Calculated properties

aluminum trichloride (space group No. 12), 2D sheet, 2 layers | r2SCAN+D3(BJ) (remark: doubtful) | electron effective mass m*: 1.16 m₀
WSSe (space group Cm), sheet, 1 layer | DFT-PBE (remark: doubtful: the result may have an error that comes from the set-up or the analysis) | electron effective mass m*: 0.46 m₀
K2HCl (space group R-3m) | DFT-PBE | electron effective mass m*: 0.51 m₀
MgGeSi2O6 (space group R3) | DFT (LDA) | electron effective mass m*: 1.16 m₀
Cs$_{3}$RbO$_{4}$ (space group C2, monoclinic) | RPBE | electron effective mass m*: 0.71 m₀
YScInN3 (space group Pmmm) | DFT (LDA) | electron effective mass m*: 0.26 m₀
CdSiO3 (space group R32) | DFT-PBE | electron effective mass m*: 0.25 m₀
CsPbICl$_{2}$ (space group P4/mmm, tetragonal) | DFT-PBE | electron effective mass m*: 0.20 m₀
Ge$_{3}$SnSi$_{2}$N$_{8}$ (space group Pm, monoclinic) | DFT-PBEsol | electron effective mass m*: 0.30 m₀
In$_{2}$Hf$_{2}$O$_{7}$ (space group C2/m, monoclinic) | DFT-PBE | electron effective mass m*: 0.47 m₀
InTeI (space group P2$_{1}$/c, monoclinic), atomically thin sheet, 2-layer | revPBE+D3(BJ) | electron effective mass m*: 1.30 m₀
Bi2Te3 (space group R-3m) | PBE+D3(BJ) (remark: doubtful: the gap is so narrow that the bands may be inverted) | electron effective mass m*: 0.08 m₀ [experimental value: electron mass 0.58 m_e (tetradymite, density-of-states)]